Calculated properties

Y4Ni3C5 (C2/m) was studied in r2SCAN, where its E_form equals -0.42 eV per atom.